DFT results

1. NiMgO3 [R-3, #148], temperature: 300: r²SCAN lattice thermal conductivity along c at 300 K by the Boltzmann equation in r2SCAN 18.63 W/(m K), ratio of the lattice thermal conductivity to the linear expansion at 300 K in r2SCAN 3.55 MW/m
2. Ga8CaSr2 [Immm, #71]: r²SCAN, from the Fermi surface mean plasma frequency 3.85 eV
3. Na2Hf3O8 [C2/m, #12]: HSE06 theoretical least direct gap 4.21 eV, density 5.78 g/cm³
4. Ti3Zn2O8 [P-1, #2], gap: G0W0, wavelength: 589, thickness: 500: r²SCAN theoretical Kane energy of the transition across the least direct gap 0.02 eV
5. Ga3AsP3H3 [Cmc2_1, #36], NM calculation: HSEsol energy of formation -0.25 eV per atom
6. GaFe [P4/mmm, #123]: PBEsol phonon-limited resistivity at 300 K along the best direction 45.94 μΩ cm, size of the mean spin polarisation of a current that phonons alone scatter 0.00 %, largest spin polarisation along any direction of a current that phonons alone scatter 0.00 %
7. NiLi2GeO4 [P4_122, #91]: r²SCAN theoretical least direct gap 3.19 eV
8. Sr2RuC18H18Br6 [P-3]: HSE06 theoretical least direct gap 2.58 eV, theoretical band gap with spin-orbit coupling 2.46 eV
9. Al2InSb3 [Amm2, #38]: r²SCAN+rVV10 energy of formation -0.15 eV per atom
10. tetraarsenic trisulfide [P2_1/m, #11]: DD-r²SCANH with spin-orbit coupling theoretical band gap 3.33 eV
11. Bi2O6C2 [I-42m, #121]: rev-vdW-DF2 energy of formation -1.22 eV per atom
12. OsCoRe3 [P2_1/m, #11]: r²SCAN volume 13.7 Å³ per atom